First-principles data

Task: estimate the HSE06 result for a neutral gallium-on-zinc antisite (Ga$_{Zn}$) (site 2 of 2) in tetragonal MgIr$_4$Zn$_2$Ga intermetallic in P4/mmm, tetragonal (32 atoms per supercell, pure elements as reference) (remark: doubtful: it includes the strain energy of another functional's geometry).
Answer: defect formation energy -1.2 eV